Crystal  Symmetry  Method  Mean Cu-site bond distance (CN = 2) [Å]
monoclinic PdCu2F5 (palladium copper fluoride)  C2/m  GGA-PBEsol  1.829